A Ni-for-Cu substitution in cubic CoCuTi2 (Fm-3m) (1 in every 8 substituted) was studied in AM05, where its density of states within about 0.4 eV of the Fermi energy equals 1.231 states/eV per atom.
A Cd-for-Al substitution in tetragonal AlCaGa3 (I4mm) (1 in every 9 substituted) was studied in HSE06 hybrid DFT, where its density of states within about 0.4 eV of the Fermi energy equals 0.216 states/eV per atom.